Simulation summary

Within r2SCAN, the (100) face of triclinic BaCu8P4 (barium copper phosphide) [#2] (15.1 Å film) is found to have a specific surface energy of 1.0 J m⁻².

Within r2SCAN+D3(BJ), a neutral S vacancy (next to 2 Mo and 1 Ti) in Ti2WMoS8 [Pmm2] (24-atom cell, from the pure elements) is found to have a defect formation energy of 2.4 eV.

Within PBEsol, the (100) surface of LaSc2Ga4 [Immm] (10.2 Å film) is found to have a specific surface energy of 1.4 J m⁻².

Sr substituting for Ba in BaP3 [P21/c] (1 in 8) was studied in HSE06 (remark: doubtful: it includes the strain energy of another functional's geometry), where its substitution energy E_sub equals 0.4 eV.

Within PBEsol+DMFT, the point defect Se_{C} in vanadium aluminum carbide MAX phase (1 in 8) is found to have a largest long-lived d-shell local moment in the paramagnetic state of 0.236 μB and a maximum equal-time d-shell moment of 1.842 μB.

The point defect V_{S}^0 in trigonal FeCsS2O8 [#147] (36-atom cell) was studied in HSE06 (remark: not the ground state; doubtful: two programs disagree under PBEsol), where its calculated widest band gap in the vicinity of the Fermi level equals 2.689 eV, its calculated gap between the highest occupied and lowest unoccupied levels equals 2.689 eV and its total magnetic moment per cell equals 15 μB.

The point defect Al_{As}^0 (site 4 of 4) in triclinic Al2Ga3PAs4 [#1] (30-atom cell, from the pure elements) was studied in PBEsol+D3(BJ) (remark: doubtful: it includes the strain energy of another functional's geometry), where its defect formation energy equals 2.7 eV.

The point defect V_{Mo}^0 in monoclinic La2MoO6 (lanthanum molybdenum oxide) [#14] (36-atom cell, from the pure elements) was studied in PBEsol, where its defect formation energy equals 15.3 eV.

cubic intermetallic TaMnRuGa [#216] was studied in r2SCAN-L (remark: doubtful: it includes the strain energy of another functional's geometry), where its formation energy equals -0.3 eV/atom.

The (110) face of tetragonal intermetallic Ta2Mo3 [#123] (9.0 Å film) was studied in MACE-MPA-0 (machine-learned potential), where its specific surface energy equals 2.8 J m⁻².

Within HSE06, the (100) face of tetragonal CaNiSb2 (calcium nickel antimonide) [#129] (6.5 Å film) (remark: doubtful: it includes the strain energy of another functional's geometry) is found to have a specific surface energy of 0.8 J m⁻².

monoclinic SnHfS2Se2 [#5] was studied in HSE06, where its calculated widest band gap in the vicinity of the Fermi level equals 0.723 eV and its calculated gap between the highest occupied and lowest unoccupied levels equals 0.723 eV.

The (10-10) face of hexagonal intermetallic MgRh2 [#194] (13.2 Å film) was studied in PBEsol, where its specific surface energy equals 1.8 J m⁻².

Within r2SCAN+D3(BJ), the point defect Sn_{N} in monoclinic AgNCO [#11] (1 in 8) is found to have a total magnetic moment per cell of 1 μB and a maximum site-projected spin moment of 0.101 μB.

The (010) face of monoclinic Cs2TlAs (cesium thallium arsenide) [#11] (9.9 Å film) was studied in TASK, where its ionization potential equals 1.8 eV.

Within LDA, the (100) face of tetragonal MoNi2Si2 (molybdenum nickel silicide) [#127] (16.8 Å film) is found to have a calculated energy band gap of 0.0 eV.